First-principles data

Cs4HCl2F (P2/m) | r²SCAN+rVV10 | main component V_zz of the EFG tensor at H: -0.026 ×10²¹ V/m² | quadrupole asymmetry parameter for hydrogen: 0.27 | H quadrupolar coupling constant C_Q (absolute value): 0.0018 MHz | highest H NQR frequency: 0.0015 MHz | main component V_zz of the EFG tensor at F: 0.131 ×10²¹ V/m² | quadrupole asymmetry parameter for fluorine: 0.66
CsTlGeS3 (P-1) | r²SCAN+rVV10 | DOS-weighted average of E − E_VBM over occupied Ge 4s states: -9.83 eV | Ge 4p orbital occupancy per atom: 2.2 | S 3p orbital occupancy per atom: 4.7 | DOS-weighted average of E − E_VBM over occupied S 3p states: -1.98 eV
Na2Cr2PuS6 (C2/m) | r2SCAN meta-GGA | saturation magnetization: 0.51 T
Mg4Ag3In2 (C2/m) | r2SCAN meta-GGA | V/N: 19.7 Å3/atom